Simulation summary

Calculations on Y2ScAl2In3N8 (Cmm2) with optB88-vdW (remark: doubtful: it includes the strain energy of another functional's geometry) yield an Y₂Sc₃In₃N₈–Y₂Al₃In₃N₈ mixing energy (Cmm2 endmembers as reference) of 138.7 meV/atom.